Computed values

| Formula | Symmetry | Case | Theory | ΔHf [eV/atom] |
|---|---|---|---|---|
| Cs₂₄Pr₇YO₂₄ | Cm | - | r2SCAN0 | -1.95 |
| Zr₂IrGa₈ | P4/mmm | - | r²SCAN | -0.50 |
| Pr₅Pb₂Bi₂ | Cmce | - | r²SCAN | -0.95 |
| CuMg₂InS₄ | I4̄2m | - | r2SCAN+rVV10 | -1.12 |
| LiCuFeO₄ | Imma | - | r²SCAN | -1.34 |
| Co6NS8 | Cm | no spin | r²SCAN | -0.29 |
| CaCoOSe | P6₃mc | - | r2SCAN+rVV10 | -1.78 |
| AuCu3-type ThSn3 | Pm-3m | - | r2SCAN+rVV10 | -0.47 |
| SrSnSb₂ | R3̄m | - | r2SCAN+rVV10 | -0.41 |
| Mg₂TeO₅ | C2/c | - | HSE | -1.96 |
| Lu2In | P63/mmc | - | r2SCAN+rVV10 | -0.42 |
| Nb₂IrB₂ | Pnnm | - | r²SCAN | -0.76 |